* Sn6CuV2Ti8 [#162]: PBE largest local magnetic moment (spin contribution) 0.340 Bohr magnetons
* Ni4PdCoFe2 [#47], -2.25% [010] uniaxial strain, lateral dimensions fixed: PBEsol total magnetic moment per atom 1.28 Bohr magnetons per atom